Simulation summary

Crystal; Symmetry; Case; Functional; Remark; Bulk modulus [GPa]
Ni4BC; P-3m1; 2 + 2 superlattice; SevenNet-0 (machine-learned potential); -; 158
HfMn₄Zn; F4̄3m; -; DFT (r2SCAN); doubtful: a missing or small moment may come from starting with too little spin, or none; 219